[DFT (r2SCAN)] titanium disilicide (Cmcm), freestanding 1.23-nm-diameter nanowire oriented along the [001] direction, 30 atoms/cell, cell formula Ti10Si20, 300 K, I ∥ wire axis, site-projected within atomic spheres (remark: very sensitive to the Fermi level): ballistic conductance projected onto the under-coordinated atoms, normalised to the total = 78.0 %